DFT results

Crystal  Case  Functional  Remark  Result
the gas-phase dissociative electron attachment e⁻ + Ir(EtCp)(C2H4) → Ir(EtCp)⁻ + C2H4  -  B2GP-PLYP-D3(BJ)//ωB97X-D3(BJ)  not checked against measurements  thermochemical threshold at 0 K 2.13 eV
bare (100)-oriented Si substrate with p(2×2)-ordered buckled dimers vs. an a-Al2O3 substrate with 7.2 surface OH groups/nm²  initial uptake of GeCl4 with no inhibitor, P_prec = 10 Pa  transition-state theory on rev-vdW-DF2//r2SCAN+rVV10 (no better than guessing on published processes)  this method missed its lab check on sticking probabilities; first steps on ideal surfaces, not a film's selectivity; one patch of a glass that a learned potential made; the slab has a lower form; this approach missed its lab check on selectivity; uptake on bare Si may be too low  log10[r_uptake(bare Si)/r_uptake(Al2O3)] at 400 °C -0.1; log10[r_uptake(bare Si)/r_uptake(Al2O3)] at 500 °C 0.1; log10[r_uptake(bare Si)/r_uptake(Al2O3)] at 600 °C 0.2
NaCl-type Ga0.75Sc0.25N with Gd substituting 16.7% of the cations  unstressed, disorder represented by a single Ga28Sc12Gd8N48 quasirandom cell  DFT (PBEsol)  the same calculation in r2SCAN+rVV10 missed its lab check  relative energy (wurtzite phase = 0) 280.0 meV per formula unit
clean Ru(0001)  reaction HfCp(NMe2)3 → Hf(C5H5)(NMe2)2* + NMe2* (HfCp(NMe2)3 = (cyclopentadienyl)tris(dimethylamido)hafnium) at a full inhibitor layer of acetylacetone (enol) (bound by Hacac → C5H7O2* + ½ H2; 2.5 per nm²), less one molecule per cell,, 10 Pa gas pressure, 1.57 nm² cell  transition-state theory on rev-vdW-DF2//r2SCAN+rVV10  not checked against measurements; from a constrained structure, not a true saddle; the product can fall back, so it assumes a further step that takes 1 s; with estimated vibrations  log10 of the site-normalised net rate (s⁻¹) at 150 °C, parallel reactions not considered -22.4; log10 of the site-normalised net rate (s⁻¹) at 250 °C, parallel reactions not considered -22.1; log10 of the site-normalised net rate (s⁻¹) at 350 °C, parallel reactions not considered -21.8
adsorbed Sb cluster of size n = 2 on Si(111) whose top Si atoms each carry one H  most stable configuration found, no reaction with the surface  rev-vdW-DF2  the same calculation in r2SCAN+rVV10 missed its lab check; rests on an intact structure that is metastable against reacting with the surface; a cluster changed between flat and heaped in this method  energy gain per atom on clustering of isolated adatoms (positive if clustering is favourable) 1.59 eV; E_detach (one atom to an isolated adatom) 3.18 eV; energy released per atom on forming the adsorbed cluster from free gas-phase atoms (positive if exothermic) 1.78 eV
t-Hf0.5Zr0.5O2 (100) slab in vacuum (P42/nmc, 4 cation layers)  indexing cell: 3.6 × 3.6 × 5.2 Å, cation order: alternating Hf/Zr planes, adsorbates: none  r2SCAN+rVV10  not checked against measurements; the film left that phase as it relaxed, and what it became depends on the search  excess stress per surface in the direction of the 5.18 Å cell edge (positive values tensile) -3.81 N/m; excess in-plane normal force per unit width per face perpendicular to the 5.18 Å cell edge (positive in tension) 7.19 N/m; unsigned excess shear stress τ per film face along the cell's 5.18 Å side 0.03 N/m
structure with 7 atomic layers of bcc molybdenum (110) sandwiched between fcc rhodium (111) leads  bottom-to-top order, 6:5:6 commensurate interface supercell (surface cells per layer), max. strain 3%, layer-to-layer twist of close-packed rows 19°, then 19°, top electrode twinned with respect to the bottom one  r2SCAN meta-GGA  this method missed its lab check; an idealized interface; it has moments that may be an artifact  adhesion energy per unit area between the Mo and the upper Rh 4.88 J m-2
product complex of the gas-phase protolysis RuCp2 + N2H4 → Ru(NH2NH)Cp + CpH  2S+1 = 1  ωB97M-V//ωB97X-D3(BJ)  not checked against measurements  enthalpy at 298 K with respect to the infinitely separated reactants 127.4 kJ mol⁻¹